DFT results

Formula & System & Theory & Lowest optical phonon at the zone centre (negative if imaginary) [cm⁻¹] \\
\hline
L12 Au$_3$Cu & -3% [111] uniaxial strain & PBEsol & 81.39 \\